DFT results

At the r²SCAN+U level, SrFe2(SO3)4 in P2/m shows a bulk over shear modulus of 1.74, a longitudinal sound speed of 5.46 km/s, a transverse sound speed of 3.11 km/s, a mean sound speed of 3.46 km/s, a Debye temperature of 430 K and a minimum lattice thermal conductivity of 1.1 W/(m K).
According to DFT (r2SCAN), C36 TiCr2 in P63/mmc (remark: metallic, and in good metals electrons carry most of the heat) has a bulk over shear modulus of 2.76, a longitudinal sound speed of 7.04 km/s, a transverse sound speed of 3.48 km/s, a mean sound speed of 3.90 km/s, a Debye temperature of 491 K and a minimum lattice thermal conductivity of 1.4 W/(m K).
At the r²SCAN+rVV10 level, Ca6TeSe5 in C2/m shows a bulk over shear modulus of 1.46, a longitudinal sound speed of 4.99 km/s, a transverse sound speed of 2.98 km/s, a mean sound speed of 3.30 km/s, a Debye temperature of 328 K and a minimum lattice thermal conductivity of 0.68 W/(m K).
At the r²SCAN+rVV10 level, BaCaTe2 in R-3m shows a bulk over shear modulus of 1.69, a longitudinal sound speed of 3.69 km/s, a transverse sound speed of 2.12 km/s, a mean sound speed of 2.36 km/s, a Debye temperature of 210 K and a minimum lattice thermal conductivity of 0.40 W/(m K).
At the DFT (r2SCAN) level, Cu3FeS8 in R-3 (remark: metallic, and in good metals electrons carry most of the heat) shows a bulk over shear modulus of 1.79, a longitudinal sound speed of 6.25 km/s, a transverse sound speed of 3.54 km/s, a mean sound speed of 3.94 km/s, a Debye temperature of 472 K and a minimum lattice thermal conductivity of 1.2 W/(m K).
At the DFT (r2SCAN) level, Nb2Co6B in Fm-3m (remark: metallic, and in good metals electrons carry most of the heat) shows a bulk over shear modulus of 2.09, a longitudinal sound speed of 6.33 km/s, a transverse sound speed of 3.42 km/s, a mean sound speed of 3.82 km/s, a Debye temperature of 509 K and a minimum lattice thermal conductivity of 1.5 W/(m K).
At the r²SCAN+rVV10 level, Bi2SnSe4 in Cmcm shows a bulk over shear modulus of 4.16, a longitudinal sound speed of 2.85 km/s, a transverse sound speed of 1.21 km/s, a mean sound speed of 1.37 km/s, a Debye temperature of 134 K and a minimum lattice thermal conductivity of 0.31 W/(m K).
According to DFT (r2SCAN), Pd8PtSb2 in Immm (remark: metallic, and in good metals electrons carry most of the heat) has a bulk over shear modulus of 4.02, a longitudinal sound speed of 4.29 km/s, a transverse sound speed of 1.86 km/s, a mean sound speed of 2.10 km/s, a Debye temperature of 245 K and a minimum lattice thermal conductivity of 0.69 W/(m K).